formula, symmetry, expt., method, formation energy [eV per atom]
Mg11Er2Si, "P4/nmm, No. 129", -, r²SCAN, -0.09
BaNb8O14, Pbam, -, r²SCAN, -2.78
Hg2Ag3Sc, "P2_1/m, No. 11", -, r²SCAN, -0.17
AlNiCu2S4, "P-42m, No. 111", -, r²SCAN, -0.65
In6Sr2BaO12, "P-6, No. 174", -, r²SCAN, -2.21
Re8AgTe8Se8Cl31, "P1, No. 1", -, HSE06+D3, -0.65
Be2Rh3Er, "Imma, No. 74", -, PBEsol, -0.66
LiZn6NbMo16O56, P1, -, r²SCAN, -2.01
hexagonal Mn5Si3, "P6_3/mcm, No. 193", formation enthalpy -242 kJ/mol (298 K), r²SCAN, -0.38
Ba8ZrTi7O24, I4mm, -, r²SCAN, -3.43
Ag3Ru2Sb(SO4)6, P1, -, r2SCAN+U, -1.27
SrPb6Cu2Se2S6, P1, -, r²SCAN, -0.76
RhBaSb, "P2_13, No. 198", -, r²SCAN, -0.91
Li8TlBi2GaO12, P2, -, r²SCAN, -1.67
SnMgO3, "Pnma, No. 62", -, HSE06, -2.06
InSbO3, R-3, -, rev-vdW-DF2, -1.49